Computed values

When gaseous SnMe3(NCO) (name: (isocyanato)trimethyltin) is calculated with ωB97M-V//ωB97X-D3(BJ), the root-mean-square radius of the extra electron's orbital in the relaxed anion is 2.2 Å.

When gaseous LaCl3(NCMe) (name: (acetonitrile)trichlorolanthanum) is calculated with ωB97M-V//ωB97X-D3(BJ), the root-mean-square radius of the extra electron's orbital in the relaxed anion is 1.9 Å.